Computed values

GGA-PBEsol run on Al₃GaAs₄ (space group P4̄3m, no. 215) finished: bulk modulus = 72 GPa
HSE06 run on CrRh₂Te₄ (space group C2/m, no. 12), (001) surface, 5.9 Å slab finished: density of states within about 0.2 eV of the Fermi energy = 0.564 states/eV per atom, electron spin polarization in an energy window around EF = 20.97 %, maximum atom-resolved spin moment = 3.140 Bohr magnetons
GGA-PBEsol run on Rb₂NaRhCl₆ (space group P3̄m1, no. 164) finished: computed energy gap = 1.69 eV
HSE06 run on CsMnBr₃ (space group P6₃/mmc, no. 194), (101̄0) surface, 13.1 Å slab (remark: not the ground state) finished: ionisation energy = 5.88 eV
GGA-PBEsol run on Sr₄Au₂N (space group I4/mmm, no. 139), neutral Au-on-Sr antisite (14-fold site), 35 atoms/cell finished: density of states within about 0.4 eV of the Fermi energy = 0.491 states/eV per atom
GGA-PBEsol run on Sc₄SbS₂ (space group Cmcm, no. 63) finished: heat of formation = -1.52 eV/atom
MACE-MPA-0+D3(BJ) (machine-learned potential) run on ZrTi₃Si₄O₁₆ (space group C2, no. 5) finished: volume = 9.2 A^3/atom
HSE06 run on Ag₂CdSiSe₂Te₂ (space group Fmm2, no. 42), (110) surface, 9.1 Å slab finished: conduction band minimum below the vacuum level = 3.97 eV